Computed values

MnPt$_{4}$Fe$_{2}$Co$_{3}$ (P2/m) by N12 => near-Fermi-level density of states (DOS, window half-width ≈ 0.4 eV) 1.262 states/eV per atom, spin polarization around the Fermi energy -38.86 %, max. atomic spin moment m$_{s}$ 3.147 μB
Y9Al3S2O (P-3m1) by HSE06 => near-Fermi-level density of states (DOS, window half-width ≈ 0.4 eV) 0.527 states/eV per atom
B2 cobalt aluminide (Pm-3m), manganese atom occupying an aluminum lattice site (Mn$_\text{Al}$), substitution level 1/16 by MS-PBEl => near-Fermi-level density of states (DOS, window half-width ≈ 0.4 eV) 0.376 states/eV per atom, spin polarization around the Fermi energy 47.23 %, net spin magnetization integrated over the cell 5.916 μB, max. atomic spin moment m$_{s}$ 3.400 μB
Mg$_{2}$Sc$_{3}$Pd$_{3}$ (P6$_{3}$/mcm), neutral palladium antisite on the scandium site (Pd$_\text{Sc}$), cell size N$_{atoms}$ = 32 by OFR2 => near-Fermi-level density of states (DOS, window half-width ≈ 0.4 eV) 0.686 states/eV per atom
Pd$_{12}$InSb$_{3}$ (P4/mmm), neutral palladium antisite on the antimony site (Pd$_\text{Sb}$) (site 2 of 2), cell size N$_{atoms}$ = 32 by GAM => near-Fermi-level density of states (DOS, window half-width ≈ 0.4 eV) 0.488 states/eV per atom
Sr3MgP (Pm-3m), neutral Mg-on-Sr antisite, 40-atom cell by LDA => near-Fermi-level density of states (DOS, window half-width ≈ 0.4 eV) 0.903 states/eV per atom
Fe$_{3}$Pd$_{5}$ (P4/mmm) by r²SCAN => near-Fermi-level density of states (DOS, window half-width ≈ 0.4 eV) 0.638 states/eV per atom, spin polarization around the Fermi energy -59.50 %, max. atomic spin moment m$_{s}$ 3.256 μB
Sc$_{3}$In$_{7}$ (P-1), hafnium atom occupying a scandium lattice site (Hf$_\text{Sc}$) (next to 10 In and 2 Sc), substitution level 1/9 by r²SCAN => near-Fermi-level density of states (DOS, window half-width ≈ 0.4 eV) 0.470 states/eV per atom
SrCa$_{2}$In$_{2}$Ge (Cmcm) by rev-vdW-DF2 => near-Fermi-level density of states (DOS, window half-width ≈ 0.4 eV) 0.508 states/eV per atom
ScSnO$_{2}$ (R-3m), neutral vacancy on the tin sublattice (V$_\text{Sn}$), cell size N$_{atoms}$ = 28 by LDA => near-Fermi-level density of states (DOS, window half-width ≈ 0.4 eV) 0.103 states/eV per atom
Ta$_{3}$WTi$_{2}$C$_{6}$ (P-1), neutral vacancy on the tantalum sublattice (V$_\text{Ta}$) (site 1 of 2), cell size N$_{atoms}$ = 24 by HSE06 => near-Fermi-level density of states (DOS, window half-width ≈ 0.4 eV) 0.215 states/eV per atom
NiZnAl$_{4}$ (Fddd) by AM05 => near-Fermi-level density of states (DOS, window half-width ≈ 0.4 eV) 0.299 states/eV per atom
Rh$_{3}$Ni$_{2}$ (I4/mmm), neutral vacancy on the nickel sublattice (V$_\text{Ni}$), cell size N$_{atoms}$ = 25 by HSE06 (remark: doubtful: the cells may be in different spin or electronic states, so their differences needn't come from the stated change) => near-Fermi-level density of states (DOS, window half-width ≈ 0.4 eV) 0.967 states/eV per atom
Mg$_{3}$Ag$_{2}$Ga$_{9}$ (Immm), lithium atom occupying a silver lattice site (Li$_\text{Ag}$), dopant: Li, 25% by r2SCAN+SOC => near-Fermi-level density of states (DOS, window half-width ≈ 0.4 eV) 0.258 states/eV per atom
Ba$_{3}$FeBi$_{2}$O$_{9}$ (P-3m1) by MS0 => near-Fermi-level density of states (DOS, window half-width ≈ 0.4 eV) 0.102 states/eV per atom, spin polarization around the Fermi energy -6.30 %, max. atomic spin moment m$_{s}$ 3.909 μB
Ba$_{2}$Mg$_{4}$In$_{3}$Ga (C222) by r²SCAN => near-Fermi-level density of states (DOS, window half-width ≈ 0.4 eV) 0.590 states/eV per atom
B20 nickel monosilicide (P2$_{1}$3), cadmium atom occupying a silicon lattice site (Cd$_\text{Si}$), substitution level 1/16 by HSE06 => near-Fermi-level density of states (DOS, window half-width ≈ 0.4 eV) 0.223 states/eV per atom
V3C2Si (P63/mmc), As substituting for Si, 1 in 8 by mBEEF => near-Fermi-level density of states (DOS, window half-width ≈ 0.4 eV) 0.678 states/eV per atom
In$_{2}$HgTe$_{2}$ (P-1), cadmium atom occupying an indium lattice site (Cd$_\text{In}$) (next to 2 Hg and 4 Te), substitution level 1/12 by LDA => near-Fermi-level density of states (DOS, window half-width ≈ 0.4 eV) 0.346 states/eV per atom
Y2RuNi (Fm-3m), neutral Ru vacancy, 32-atom cell by BLYP => near-Fermi-level density of states (DOS, window half-width ≈ 0.4 eV) 0.619 states/eV per atom
antiperovskite Co$_{3}$PdN, neutral vacancy on the palladium sublattice (V$_\text{Pd}$), cell size N$_{atoms}$ = 40 by r²SCAN => near-Fermi-level density of states (DOS, window half-width ≈ 0.4 eV) 0.588 states/eV per atom, spin polarization around the Fermi energy -73.57 %, net spin magnetization integrated over the cell 45.06 μB, max. atomic spin moment m$_{s}$ 1.824 μB
MgHf4S8 (C2/m), N substituting for S (site 2 of 3), 1 in 16 by PBEsol => near-Fermi-level density of states (DOS, window half-width ≈ 0.4 eV) 0.292 states/eV per atom
Mo4Ge3Si5 (P4mm), neutral Si vacancy (site 2 of 5), 48-atom cell by r²SCAN => near-Fermi-level density of states (DOS, window half-width ≈ 0.4 eV) 0.268 states/eV per atom
AgNiPtO$_{4}$ (Imma), neutral vacancy on the silver sublattice (V$_\text{Ag}$), cell size N$_{atoms}$ = 28 by BEEF-vdW => near-Fermi-level density of states (DOS, window half-width ≈ 0.4 eV) 0.273 states/eV per atom, spin polarization around the Fermi energy 68.16 %, net spin magnetization integrated over the cell 3 μB, max. atomic spin moment m$_{s}$ 0.684 μB